Calculated properties

We ran r2SCAN+rVV10 on Bi2NbSbO8 (space group C2) and found that its density is 8.01 g/cm³, its energy above competing phases is 52 meV/atom and its cohesive energy is 5.04 eV/atom.

We ran r2SCAN on neodymium niobate (space group C2/c) and found that its electronic permittivity is 4.40, its lowest optical vibration at Γ is 107 cm⁻¹, its highest vibration at Γ, with the longitudinal shift is 837 cm⁻¹ and its mean frequency of the polar vibrations is 139 cm⁻¹.